Calculated properties

formula & space group & theory & result \\
\hline
intermetallic HfTiCu & #123 & r2SCAN meta-GGA & elastic shear modulus 58.7 GPa; modulus of elasticity 153 GPa; transverse contraction ratio 0.30; density ρ 9.51 g/cm^3; modulus of hydrostatic compression 129 GPa; universal anisotropy index (5G_V/G_R + K_V/K_R − 6) 0.48 \\
intermetallic La4Mg3Co2 & #10 & r2SCAN meta-GGA & average Bader volume per La atom 28.7 Å³; average Bader volume per Mg atom 27.0 Å³; average Bader volume per Co atom 25.4 Å³ \\